{"formula": "orthorhombic Eu3In2P4", "sg": "Pnnm", "xc": "r²SCAN+rVV10", "interband ε2 (3 eV)": 11, "interband ε2 (5 eV)": 10}
{"formula": "trigonal La10MgTi7O30", "sg": "P3", "xc": "r2SCAN meta-GGA", "electrons per atom (filled shells, O 2p)": 4.8, "band centre from the valence band top (filled shells, O 2p) [eV]": -2.16}
{"formula": "orthorhombic La3Co2Ga2", "sg": "Immm", "xc": "r2SCAN meta-GGA", "plasma frequency [eV]": 1.80, "rms Fermi velocity [×10⁵ m/s]": 1.90, "resistivity times mean free path [×10⁻¹⁶ Ω m²]": 32.9, "lowest plasma frequency [eV]": 1.55, "highest plasma frequency [eV]": 2.14, "resistivity times mean free path along best axis [×10⁻¹⁶ Ω m²]": 24.4}
{"formula": "hexagonal Ca2MgRh3", "sg": "P63/mmc", "xc": "r2SCAN meta-GGA", "absorption of a small sphere in water (400 to 700 nm) [μm²/μm³]": 18, "absorption of a small sphere in water (700 to 1350 nm) [μm²/μm³]": 3.5}
{"formula": "tetragonal Sc3Mg12Zr", "sg": "P4/mmm", "xc": "r2SCAN meta-GGA", "mean Bader charge (Sc) [e]": 0.91, "mean Bader charge (Mg) [e]": 0.11, "mean Bader charge (Zr) [e]": -4.09}
{"formula": "monoclinic CuGaTeSe", "sg": "Cc", "xc": "r²SCAN+rVV10", "field gradient Vzz (Cu) [×10²¹ V/m²]": 1.10, "field gradient's asymmetry (Cu)": 0.69, "quadrupole coupling size (Cu) [MHz]": 5.83, "highest NQR line (Cu) [MHz]": 3.14, "field gradient Vzz (Ga) [×10²¹ V/m²]": -0.39, "field gradient's asymmetry (Ga)": 0.57}
{"formula": "Cu3PS4", "sg": "I-42m", "xc": "r2SCAN meta-GGA", "field gradient Vzz (P) [×10²¹ V/m²]": 0.172, "field gradient's asymmetry (P)": 0.00, "field gradient Vzz (S) [×10²¹ V/m²]": 17.9, "field gradient's asymmetry (S)": 0.05, "quadrupole coupling size (S) [MHz]": 30.0, "highest NQR line (S) [MHz]": 15.0}
{"formula": "monoclinic CaLaRu2Si4", "sg": "Pm", "xc": "r2SCAN meta-GGA", "shear modulus [GPa]": 60.5, "Young's modulus [GPa]": 155, "Poisson ratio": 0.28, "density [g/cm³]": 5.51, "hydrostatic bulk modulus [GPa]": 120, "universal anisotropy index": 0.46}
{"formula": "tetragonal SrAg4Al4", "sg": "I4/m", "xc": "r2SCAN meta-GGA", "colour CIELAB (L*)": 84, "colour CIELAB (a*)": -2, "colour CIELAB (b*)": 2, "colour CIELAB (C*)": 3}
{"formula": "VO2", "sg": "P-1", "xc": "r²SCAN+U", "electrons per atom (filled shells, V 3d)": 2.9, "band centre from the valence band top (filled shells, V 3d) [eV]": -3.70, "electrons per atom (filled shells, O 2p)": 4.9, "band centre from the valence band top (filled shells, O 2p) [eV]": -4.07}
{"formula": "LiUVO6", "sg": "P-1", "xc": "r2SCAN meta-GGA", "nearest neighbours (V–O) [Å]": 1.69, "nearest neighbours (U–O) [Å]": 1.81, "nearest neighbours (Li–O) [Å]": 1.95}
{"formula": "tetragonal Sc5In2Sb", "sg": "I4/mcm", "xc": "r2SCAN meta-GGA", "log moment slope with log volume": -0.34, "hydrostatic bulk modulus [GPa]": 68.2}
{"formula": "triclinic C8H12N2O4", "sg": "P-1", "xc": "r²SCAN+rVV10", "calculated least direct gap [eV]": 3.35}
{"formula": "monoclinic Rb2CuPuBr6", "sg": "C2/m", "xc": "r²SCAN+rVV10", "electron mass (along b) [m_e]": 13, "electron mass (along c) [m_e]": 13}
{"formula": "tetragonal Lu2Cu2In", "sg": "P4/mbm", "xc": "r2SCAN meta-GGA", "formation energy [eV per atom]": -0.43}
{"formula": "rhombohedral Rb2NiMnCl6", "sg": "R-3m", "xc": "r²SCAN+U+rVV10", "field gradient Vzz (Mn) [×10²¹ V/m²]": -0.32, "field gradient's asymmetry (Mn)": 0.00, "quadrupole coupling size (Mn) [MHz]": 2.55, "highest NQR line (Mn) [MHz]": 0.765}